First-principles data

With r2SCAN, we obtain for CaMgIn (P4/nmm, No. 129) a shortest Mg–In bond length of 3.02 angstrom and a shortest Ca–In bond length of 3.30 angstrom.
With r2SCAN, we obtain for Y2AgSn (P21/m, No. 11) a ρλ along the worst axis of 50.9 ×10⁻¹⁶ Ω m² and a transport spin polarisation of 38 %.
Calculations on Hf3NiIr2GaAl2 (Amm2) with r2SCAN yield a hafnium 5d occupation number per atom of 3.0, a normalized first moment of the occupied Hf 5d projected density of states about E_F of -2.92 eV, a nickel 3d occupation number per atom of 8.9, a normalized first moment of the occupied Ni 3d projected density of states about E_F of -2.20 eV, an iridium 5d occupation number per atom of 7.9 and a normalized first moment of the occupied Ir 5d projected density of states about E_F of -3.37 eV.
With r²SCAN+U+rVV10, we obtain for Cs3VCl6 (P21/c, No. 14) a net magnetization of 0.20 μB per atom.
Calculations on CaCu2In3 (Cmcm, No. 63) with r2SCAN yield a N(E_F) of 0.21 per eV per atom.
Calculations on Li2IrCl6 (Pnnm, No. 58) with r2SCAN yield a shortest Ir–Cl bond length of 2.32 angstrom and a shortest Li–Cl bond length of 2.50 angstrom.
With r2SCAN, we obtain for YScNi2Zn (Imm2, No. 44) a modulus of rigidity of 38.2 GPa, an elastic modulus of 102 GPa, a lateral contraction ratio ν of 0.34, a mass per unit volume of 6.19 g/cc, a bulk modulus (K) of 103 GPa and a universal anisotropy index A^U of 0.55.
Calculations on KCrSe2 (R-3m, No. 166) with r2SCAN yield a main component V_zz of the EFG tensor at K of -2.56 ×10²¹ V/m², a potassium electric field gradient (EFG) asymmetry parameter of 0.00, a K quadrupolar coupling constant C_Q (absolute value) of 3.74 MHz, a highest NQR transition frequency for K of 1.87 MHz, a main component V_zz of the EFG tensor at Cr of 0.89 ×10²¹ V/m² and a chromium electric field gradient (EFG) asymmetry parameter of 0.00.
With r²SCAN+rVV10, we obtain for K2LiCrSe4 (Fddd, No. 70) a ρλ along the worst axis of 539 ×10⁻¹⁶ Ω m² and a transport spin polarisation of 100 %.
Calculations on Sn-119 Moessbauer spectrometry of Hf4SnC2Te (P-6m2, No. 187) with r2SCAN yield a Sn isomer shift relative to CaSnO3 or SnO2 of 2.03 mm/s, a nuclear quadrupole splitting of Sn of 2.42 mm/s, a main component V_zz of the EFG tensor at Sn of -29.2 ×10²¹ V/m² and a tin electric field gradient (EFG) asymmetry parameter of 0.00.
Calculations on CaIr (P63/mmc, No. 194) with r2SCAN yield an Im ε_inter at ħω = 0.5 eV of 3.1, an Im ε_inter at ħω = 0.75 eV of 4.2, an Im ε_inter at ħω = 1 eV of 5.2, an Im ε_inter at ħω = 1.25 eV of 5.3, an Im ε_inter at ħω = 1.5 eV of 7.1 and an Im ε_inter at ħω = 2 eV of 11.
Calculations on RbAlS3 (Cc) with r²SCAN+rVV10 yield an electron DOS mass m_de of 3.6 m₀, an effective density of states at the conduction band edge at 300 K of 1.7e+20 cm⁻³, an energy offset of the second conduction band from the first of 0.02 eV, an effective mass (holes) of 1.8 m₀, a density of states effective mass of holes of 1.8 m₀ and an effective valence band density of states (300 K) of 6.2e+19 cm⁻³.